DFT results

* Ag3AuCa4 (P4/mmm): r2SCAN meta-GGA average net Bader charge per Ca atom 1.35 e, average net Bader charge per Ag atom -1.29 e, average net Bader charge per Au atom -1.52 e